DFT (r2SCAN) gives SrSn2 (space group P-3m1) a mean Sr Bader volume of 21.9 Å^3 and a mean Sn Bader volume of 38.7 Å^3.

DFT (r2SCAN) predicts that HfTi₅N₅ (space group C2/m) has a mean Hf Bader volume of 10.0 Å^3, a mean Ti Bader volume of 10.1 Å^3 and a mean N Bader volume of 11.6 Å^3.